Simulation summary

Task: estimate the DFT-PBEsol result for orthorhombic ordered Ta0.5Nb0.5 (Cmmm) (+2.25% [010]/[001] shear strain).
Answer: density of states within about 0.2 eV of the Fermi level 1.384 states/eV per atom, mean Fermi velocity 5.409 10⁵ m/s, energy relative to the unstrained cell 1.499 meV/atom and shear stress 1.335 GPa